DFT results

crystal	space group	system	functional	result	expt.
Nb	Im-3m	-	rev-vdW-DF2	elastic stiffness constant C44 13.83 GPa; Hill-averaged Poisson ratio 0.431; vL (polycrystal) 4.968 km/s; isotropic aggregate VS 1.734 km/s; Debye temperature derived from elastic moduli 223.9 K	C44 28.4 GPa (bcc), Poisson's ratio 0.397 (bcc), longitudinal speed of sound 5.03 km/s (ultrasonic), transverse speed of sound 2092 m/s, or 2.092 km/s (293 K), Debye temperature 275 K (bcc, 298 K)
WTiV2Si4	Pmm2	biaxially strained by -1.5% in the (100) plane	DFT-PBEsol	maximum distance from V to its first-shell neighbors 3.081 Å; strain perpendicular to the (100) plane 1.943 %	-
ordered Cd0.5Zn0.5Te	P3m1	-0.75% strain applied along the [11-20] axis	DFT-PBEsol	wavenumber of the lowest-lying optical phonon at the Brillouin zone centre (negative if imaginary) 32.24 1/cm	-
ZnSn3O4	P4mm	under 3 GPa pressure	r²SCAN+rVV10	CBM effective mass 0.48 m0	-